First-principles data

| formula | space group | theory | remark | ω_max(Γ) [cm⁻¹] |
|---|---|---|---|---|
| monoclinic InTlF3 | C2/m | PBEsol | without LO-TO splitting | 395 |